Simulation summary

rhombohedral TaV3Te8 (tantalum vanadium telluride) (#166), sheet, 1 layer thick
functional: r2SCAN+D3(BJ)
mean distance to the nearest neighbour: 2.734 Å
height between the outermost atoms: 3.465 Å
lattice constant a: 7.394 Å

monoclinic Ba2SrIn2P4 (barium strontium indium phosphide) (#12)
functional: r2SCAN meta-GGA
hole mass (harmonic mean over directions): 0.734 m_e